Calculated properties

## ferroelectric orthorhombic hafnium oxide, Sr incorporated on the Hf sublattice adjacent to Ta incorporated on the Hf sublattice (SrHf–TaHf), charge -2, spin 1/2, about C1 symmetry, nucleus: Hf with 7 O at 2.03 to 2.25 Å, 3.37 Å from the atom with the most spin
PBEsol on HSE06 geometries results
remark: the electron may be partly the host's own
∫(ρ↑ − ρ↓) dV over the atom's Voronoi cell: 0.014 electrons

## 3C-SiC (space group F-43m), Ru on Si's site, 3C polytype, charge +1, spin 1/2, about D2d symmetry, nucleus: Ru with 4 C at 1.96 Å, part of the defect and with the most spin
HSE06 hybrid DFT results
∫(ρ↑ − ρ↓) dV over the atom's Voronoi cell: 0.727 electrons
l = 0 projected spin population in the atom's PAW sphere: 0.005 electrons
p-orbital spin population in the atom's PAW sphere: -0.005 electrons
d-projected spin magnetization within the atom's PAW sphere: 0.697 electrons
f-orbital spin population in the atom's PAW sphere: -0.001 electrons